Calculated properties

compound & symmetry & functional & remark & bulk modulus B$_0$ [GPa] \\
\hline
Na2AlGaS3Te & P1 & DFT (PBEsol) & - & 32 \\
Rb2InBiCl6 & R3 & SevenNet-l3i5 (machine-learned potential) & - & 15 \\
trigonal Rb$_2$NaAlF$_6$ & P-3m1 & DFT (PBEsol) & - & 15 \\
tetragonal LaGeAl$_3$ & I4mm & DFT (PBEsol) & - & 76 \\
monoclinic AlLa$_2$ & C2/c & SevenNet-l3i5 (machine-learned potential) & doubtful: it relaxed to a cell whose proportions differ from the given one's by over 8% & 43 \\
tetragonal MgAg$_2$TiSe$_4$ & I-4 & r2SCAN meta-GGA & - & 52 \\
trigonal Ti$_2$NbAl$_9$ & P-3m1 & PET-OMAD-S (machine-learned potential) & - & 104 \\
monoclinic CuNi$_5$B$_6$ & Cm & PET-OMat-S (machine-learned potential) & - & 187 \\
tetragonal Ba$_4$Sc$_4$AsP$_3$ & I4mm & MACE-MPA-0 (machine-learned potential) & - & 35 \\
trigonal Ta$_3$NbV$_2$C$_6$ & P3m1 & DFT (PBEsol) & - & 328 \\
CuIn3N2S2 & P-4m2 & HSE06 hybrid DFT & - & 100 \\
rhombohedral LiMg$_3$Ge$_8$ & R-3m & MACE-MPA-0 (machine-learned potential) & - & 51 \\
tetragonal Ti$_2$Ta$_2$N$_3$ & I4/mmm & PET-OMat-S (machine-learned potential) & - & 277 \\
cubic ZrCuIn & F-43m & GAM & - & 81 \\
orthorhombic Au$_2$InGaO$_4$ & Pmma & DFT (PBEsol) & - & 150 \\
rhombohedral ScZnAlO$_4$ & R3m & rigid-ion Morse (force field) & - & 201 \\
monoclinic BaOCl & C2/m & rVV10 & - & 37 \\
I4 K2 Na1 Rb1 & P2/m & DFT (PBEsol) & - & 13 \\
trigonal Cd$_3$Zn$_3$S$_2$Se$_4$ & P3m1 & Stillinger-Weber (force field) & - & 64 \\
orthorhombic Nb$_5$Cr & Cmmm & DFT (PBEsol) & - & 189 \\
BaAgAuF₆ & C2 & DFT (PBEsol) & - & 37 \\
tetragonal CuHg$_2$AlTe$_4$ & I-42m & DFT (PBEsol) & - & 49 \\
Pd2Co5NiGe4 & Fmm2 & DFT (PBEsol) & - & 185 \\
tetragonal AgHg$_2$GaTe$_4$ & I-42m & PET-OMat-S (machine-learned potential) & - & 35 \\
monoclinic Ti$_3$WAl$_4$ & C2/m & DFT (PBEsol) & - & 140 \\
orthorhombic Mo$_3$Rh & Immm & DFT (PBEsol) & - & 275 \\
trigonal InGa$_5$P$_5$Sb & P3m1 & GFN1-xTB (tight binding) & - & 69 \\
orthorhombic Pt$_2$CuIn & Cmmm & PET-MAD-S 1.6 (machine-learned potential) & - & 161 \\
cubic TaNiGa & F-43m & optB88-vdW & - & 168 \\
rhombohedral Ga$_4$Al$_2$BSb$_7$ & R3m & PET-OMAD-S (machine-learned potential) & - & 53 \\
hexagonal PdAgC$_2$ & P6$_3$/mmc & DFT (PBEsol) & - & 167 \\
monoclinic SnMo$_2$S$_5$Se & Cm & rVV10 & - & 41 \\